Calculations on InKP (No. 2) with HSE06 hybrid DFT yield a lattice constant a of 10.94 Å, a lattice constant b of 4.221 Å, a lattice constant c of 7.728 Å, a density of 3.502 g/cm³, a mean distance to the nearest neighbour of 2.841 Å and a mean distance from P to its 3 nearest neighbours of 2.650 Å.
With MACE-MPA-0 (machine-learned potential), we obtain for AgGa2Sc2 (No. 12) a formation energy of -0.49 eV/atom.
Calculations on CdO3Sn (No. 167) with GGA-PBEsol yield a median energy of the optical transitions of 7.505 eV.
With GAM, we obtain for As substituting for Mg in MgO (Fm-3m) (1 in 27) a substitution energy of 7.46 eV.